Simulation summary

Compound, Symmetry, Functional, Remark, Result
monoclinic Fr2CrH4F10, #14, r2SCAN+U, -, Cr spin moment magnitude (with SOC) 1.62 μ_B; total spin magnetic moment with spin-orbit coupling 2.00 μB per formula unit
monoclinic ZrAu6Al, #12, DFT (r2SCAN), -, size of the Al NMR quadrupolar coupling C_Q 4.95 MHz; highest Al NQR frequency 1.42 MHz
inverse spinel copper(II) ferrite, #74, r2SCAN+U, -, copper electric field gradient (V_zz) -18.5 ×10²¹ V/m²; η_Q(Cu) 0.04; size of the Cu NMR quadrupolar coupling C_Q 98.5 MHz; highest Cu NQR frequency 49.3 MHz
triclinic C7H6N4O4, #2, r2SCAN+rVV10, -, number of electrons in occupied 2p states per N atom 2.7; occupied N 2p band centre relative to the VBM -6.75 eV
rhombohedral La3Ag2Ga7, #166, DFT (r2SCAN), "metallic, and in good metals electrons carry most of the heat", bulk/shear modulus ratio 1.83; longitudinal sound velocity 4.25 km s⁻¹; shear wave velocity 2.39 km s⁻¹; mean acoustic wave velocity 2.66 km s⁻¹; Debye temperature 288 K; minimum lattice thermal conductivity 0.67 W/(m·K)
orthorhombic Sr2CoRh2, #71, DFT (r2SCAN), -, average Bader charge of Sr 1.26 e; average Bader charge of Co -0.16 e; average Bader charge of Rh -1.18 e
Rb2WS4, Pnma, r2SCAN+rVV10, -, electron DOS mass m_de 1.2 m₀; effective density of states in the conduction band at 300 K 3.5e+19 per cm³; energy offset of the second conduction band from the first 0.12 eV; m_h 1.8 m₀; effective hole mass for density of states calculations 2.4 m₀; valence band effective density of states N_v at 300 K 9.3e+19 per cm³
orthorhombic YSc2Ga4, #71, DFT (r2SCAN), -, plasma frequency 3.19 eV; square root of the mean-square Fermi velocity 3.62 ×10⁵ m/s; ρλ 18.5 ×10⁻¹⁶ Ω m²; smallest principal plasma frequency 2.41 eV; maximum plasma frequency 3.69 eV; product of bulk resistivity and mean free path (ρ_0λ) along the optimal axis 14.3 ×10⁻¹⁶ Ω m²